Calculated properties

Formula	Case	Theory	Remark	Result
Ru(0001)-(2×2) with 0.25 ML of O in hcp sites	C atom (bonded to 3 H and Si; one of 3 alike) of intact adsorbed SiMe3F, surface coverage 0.99 nm⁻²	r²SCAN on r²SCAN+rVV10 geometries	-	Bader charge on C in the ground state -0.77 e; initial-state ΔBE(C 1s) range across like atoms (max − min) 0.07 eV
bare (100) face of TiN	C atom (bonded to 3 H and N; one of 10 alike) of intact adsorbed Ta(NMe2)5, surface coverage 0.86 nm⁻²	r²SCAN on r²SCAN+rVV10 geometries	-	Bader charge on C in the ground state 0.30 e; initial-state ΔBE(C 1s) range across like atoms (max − min) 0.60 eV
clean α-Al2O3(0001) slab	C atom (bonded to 2 O and C, and to O of the surface) of intact adsorbed CF3COOH, surface coverage 0.73 nm⁻²	r²SCAN on r²SCAN+rVV10 geometries	at best metastable, as a reacted form is lower; a bond of the surface opens	Bader charge on C in the ground state 1.74 e; Bader charge of C with the core hole (hole charge included) 0.53 e; number of electrons gained by the adsorbate on core-hole formation from Bader analysis, which overestimates the charge transfer 0.53
dried amorphous SiO2, with strained, exposed Si and 1.4 free OH per nm²	C atom (in C5H13AlO; bonded to H, O and 2 C) of reacted AlMe2(OiPr) (inserted into a surface Si-O bond), coverage 0.69 per nm²	r²SCAN on r²SCAN+rVV10 geometries	one small patch, and a learned potential made the glass; the surface is metastable, as it has a lower form; other products may be lower	Bader charge on C in the ground state 0.39 e; Bader charge of C with the core hole (hole charge included) -0.61 e; number of electrons gained by the adsorbate on core-hole formation from Bader analysis, which overestimates the charge transfer 0.12